Calculations on Ag2CuPO4 [P1, No. 1] with r2SCAN yield a mean electron effective mass of 0.90 electron masses.